Q: What does LAK give for ZnAlSbTe in R3m?
A: The calculated band gap is 1.86 eV.

Task: estimate the DD-PBE0 result for Al2STe2 in I41md.
Answer: calculated band gap 2.78 eV